Computed values

formula	case	theory	remark	result
clean (110) GaP	reaction GaCl(g) → GaCl* (adsorption of a growth species), in-plane supercell area of 1.25 nm²	r²SCAN+rVV10	its k-points omit Γ, so the gap may be too wide	E_HOMO of the slab before adsorption, referenced to the vacuum level -5.79 eV; lowest unoccupied orbital energy of the substrate slab before adsorption, relative to vacuum -3.92 eV; slab HOMO level with the molecule adsorbed, relative to the vacuum level -5.65 eV; LUMO level of the slab with the molecule adsorbed (vacuum level = 0) -3.84 eV
initially bare Pd(111), after adsorbing 1.3 Cl per nm²	reaction HCl(g) → Cl(surface) + 1/2 H2(g), 0.79 nm² cell	RPBE//r²SCAN+rVV10	r2SCAN+rVV10 missed its lab check; its electronic state is in doubt; r2SCAN+rVV10's magnetism here may be an artefact	coverage-averaged reaction energy, 0 → this coverage -0.40 eV
SiH₃CH₃* → SiH₂CH₃* + H* on the Si-terminated CoSi₂(111) surface with 3.6 CO/nm² preadsorbed	in-plane cell area 1.12 nm²	harmonic transition-state theory on RPBE//rev-vdW-DF2	-	log10 kb (s⁻¹ per site, unit coverages) at 300 °C 6.7
bare Ta(110)	reaction Et* + H* → C2H6 (ligand's removal by adsorbed hydrogen; following C2H6 → Et* + H*), 1.23 nm² cell	r²SCAN+rVV10	-	zero-point correction to the activation barrier -0.08 eV; ZPE correction to the reaction energy, with separated products as the final state 0.15 eV